With r2SCAN, we obtain for WCu₂O₄ (space group C2, No. 5) an enthalpy of formation of -1.51 eV per atom.

With r2SCAN, we obtain for IrCr₃Cd₂Se₈ (space group P4₃32, No. 212) an enthalpy of formation of -0.73 eV per atom.

With r²SCAN+rVV10, we obtain for Bi₂Li₂RbSbTe₃Se₃ (space group C2/m, No. 12) an enthalpy of formation of -0.69 eV per atom.

Calculations on pyrite-type ZnO₂ with PBEsol yield an enthalpy of formation of -0.80 eV per atom. Experimentally, it has a formation enthalpy of -300 kJ/mol.